DFT results

Crystal; Symmetry; Method; Remark; Result
Al5GaN3As3; P3m1, #156; PET-OMAD-S (machine-learned potential); without LO-TO splitting; highest-frequency Γ mode without LO–TO splitting 634 cm⁻¹
GaCuPdHf; F-43m, #216; LDA; -; volume per atom 15 Å^3/atom
Ag3Pd2; C2/m, #12; EAM (force field); -; volume per atom 16 Å^3/atom
Cs2PbZn2S4; C2/m; PBEsol; without LO-TO splitting; highest-frequency Γ mode without LO–TO splitting 314 cm⁻¹
Bi2Hg; P-3m1, #164; r2SCAN+rVV10; -; electronic DOS in a window of about ±0.4 eV centered on the Fermi energy 0.317 states/eV per atom
ScZnCsF6; P312, #149; SevenNet-l3i5 (machine-learned potential); -; incompressibility 29 GPa
AsRhF6; R-3, #148; HISS; -; calculated minimum vertical band gap 4.486 eV
V4Ta; I4/m, #87; PBEsol; -; "C33 287.7 GPa; C44 23.90 GPa; max. Γ phonon freq. (computed cell) 224.6 cm⁻¹; Poisson's ratio (Voigt–Reuss–Hill average) 0.417; polycrystalline longitudinal sound velocity 5.147 km/s; transverse elastic wave velocity in the polycrystal 1.939 km/s"